formula, symmetry, case, method, remark, result
monoclinic Na2YSbTe4, P2/m, -, MS-B86bl, -, calculated minimum direct energy gap 1.303 eV
Ta3Zr2CN4, P3m1, -, SevenNet-l3i5 (machine-learned potential), -, elastic constant C44 122.9 GPa; Poisson's ratio νH in the Hill approximation 0.291; polycrystalline longitudinal sound velocity 6.698 km/s; transverse acoustic velocity vT in polycrystalline form 3.636 km/s; Debye temperature from elastic constants 532.8 K
hexagonal PdCu2Sn2, P-6m2, -, HSE03, -, calculated E_gap 0.00 eV
rhombohedral In4BP4Sb, R3m, under 3 GPa, SevenNet-l3i5 (machine-learned potential), doubtful: it relaxed to a cell whose proportions differ from the given one's by over 8%; without LO-TO splitting, maximum zone-center phonon frequency (no LO-TO splitting) 487 cm^-1
trigonal Ga5InN6, P3m1, -, GGA-PBEsol, without LO-TO splitting, maximum zone-center phonon frequency (no LO-TO splitting) 721 cm^-1
tetragonal Li2LaAlO4, I-42m, -, RPA@r²SCAN, -, ΔEf -3.01 eV/atom
triclinic N4IBr3Cl4, P-1, -, r²SCAN+D3(BJ), -, ΔEf -0.20 eV/atom
ZnHfN2, P3m1, +4.5% uniaxial strain along [0001], HSE, -, calculated minimum direct energy gap 3.096 eV
rhombohedral Sn7S2SeTe4, R3m, with the lattice vectors of Ge7S2SeTe4, rev-vdW-DF2, -, calculated E_gap 0.00 eV
wurtzite Si0.5Ge0.5, P6_3mc, -, WC, -, min. optical phonon freq. at Γ (imag. as negative) 65.46 cm^-1
cubic Ba2LuPO6, Fm-3m, (001) plane strained biaxially by -0.8%, HSE, -, calculated minimum direct energy gap 6.269 eV; strain energy 1.654 meV per atom; average in-plane stress (σxx + σyy)/2 (tensile > 0) -2.678 GPa
cubic Ti6Al2O, Fm-3m, -, MS-PBEl, -, V/N 15.2 Å³/atom
monoclinic Sr2MnCdO2Se2, Cm, with the lattice vectors of Sr2MnZnO2Se2, WC, -, magnetic moment 0.00 μB per atom
Cd2MgSTe2, Cm, -, r²SCAN, without LO-TO splitting, maximum zone-center phonon frequency (no LO-TO splitting) 335 cm^-1
tetragonal Ba2MgSe2I2, I4/mmm, -, SevenNet-0 (machine-learned potential), -, ΔEf -1.80 eV/atom
trigonal Ti3Mo2Zr3C8, P3m1, -, GGA-PBEsol, -, electronic DOS in a window of about ±0.4 eV centered on the Fermi energy 0.546 states/eV per atom; Voigt–Reuss–Hill shear modulus 23.05 GPa; Hill-averaged Young's modulus 66.21 GPa; elastic constant C11 214.2 GPa; elastic constant C12 186.8 GPa; elastic constant C13 153.0 GPa